Computed values

Ta4C2Se2TeS (space group Cm, No. 8) was studied in r2SCAN+rVV10, where its calculated band gap equals 0.00 eV.
Within HSE06 hybrid DFT, CdBeZn2S4 (space group P3m1) (+4.5% shear strain between [1-100] and [0001]) is found to have a calculated band gap of 2.93 eV.
Hf2SnS4Se2 (space group P3m1, No. 156) was studied in vdW-DF-C09, where its calculated band gap equals 0.56 eV.
Within rev-vdW-DF2, GaBi3SeTe5 (space group Pm, No. 6) (remark: doubtful: the gap is so narrow that the bands may be crossed or inverted) is found to have a calculated band gap of 0.05 eV.
Within HSE06 hybrid DFT, BaCdGa2Al (space group I-4m2, No. 119) is found to have a calculated band gap of 0.00 eV.
Within MS-B86bl, Rh2AuGe (space group P4/mmm, No. 123) is found to have a calculated band gap of 0.00 eV.
Within HSE03+SOC, K5AuO2Se (space group P4/mmm, No. 123) (lattice parameters set to K5AuO2Te values) is found to have a calculated band gap of 2.25 eV.
Within HSE06 hybrid DFT, TaInSe2 (space group P-6m2) is found to have a calculated band gap of 0.00 eV.
HfPdZnSi2 (space group I-4m2, No. 119) was studied in HSE06 hybrid DFT, where its calculated band gap equals 0.00 eV.
In experiments on GeTe (R3m), the optical gap is 0.8 eV (crystalline, approximate absorption edge, probably Burstein-shifted above the true gap). alpha-GeTe (space group R3m) was studied in MN12-SX, where its calculated band gap equals 1.36 eV.
K2RuZnC6N6 (space group Fm-3m, No. 225) was studied in HSE06 hybrid DFT, where its calculated band gap equals 4.90 eV.
Within DFT (PBEsol), Si7Ge (space group I-42m, No. 121) is found to have a calculated band gap of 0.37 eV.